Experimentally, SnO2 (phase not stated) has a band gap of 3.5 eV (approximate value, undoped n-type). SnO₂ [Pnma] was studied in HSE06, where its computed band gap equals 3.26 eV. NaHS₄ [P1̄] was studied in r2SCAN+rVV10, where its energy of formation equals -0.36 eV/atom. Within HSE06, Sr₂LaH₅O [Imm2] is found to have a computed least direct gap of 3.29 eV, a computed band gap with spin-orbit coupling of 2.69 eV, a density of 3.83 g/cm³ and an energy above competing phases of 36 meV/atom. Ac₆NiI₁₀ [P1̄] was studied in r2SCAN+rVV10, where its energy of formation equals -1.45 eV/atom.